{"formula": "monoclinic HfO2", "sg": "P21/c", "case": "W on Hf's site next to a vacancy of O, on the O site with 3 Hf neighbours at a mean 2.08 Å, net spin 2 μB at charge 0 and 3 μB at charge -1, in a metastable form at charge 0", "xc": "DFT-HSE06", "(1-/0) level relative to the valence band maximum [eV]": 4.34, "(1-/0) level's depth below the conduction band minimum [eV]": 1.38}
{"formula": "4H-SiC", "sg": "P6₃mc, #186", "case": "carbon-on-silicon antisite adjacent to a fluorine substitutional on carbon, on the hexagonal site of Si and the quasi-cubic site of C, net spin 1 μB at charge +2 and 0 μB at charge +1", "xc": "DD-r²SCAN", "remark": "may be a broken-symmetry spin state", "(1+/2+) level relative to the valence band maximum [eV]": 1.88, "(1+/2+) level's depth below the conduction band minimum [eV]": 1.62}
{"formula": "Si", "case": "substitutional oxygen impurity, net spin 0 μB at charge 0 and 1 μB at charge -1", "xc": "DFT-r2SCAN", "remark": "it has rearranged away from the named sites; this method missed its lab check", "(1-/0) level relative to the valence band maximum [eV]": 0.62, "(1-/0) level's depth below the conduction band minimum [eV]": 0.15, "experiment": "Si (Fd-3m): defect level above the valence band 0.9 eV (for O, acceptor (0/-), substitutional), defect level below the conduction band 0.16 eV (for O, acceptor (-/0), off-centre substitutional site)"}
{"formula": "alpha-Al₂O₃", "sg": "R3̄c, #167", "case": "platinum substitutional on aluminum, net spin 1 μB at charge +2 and 0 μB at charge +1", "xc": "DD-r²SCAN", "(1+/2+) level relative to the valence band maximum [eV]": 0.88, "(1+/2+) level's depth below the conduction band minimum [eV]": 9.27}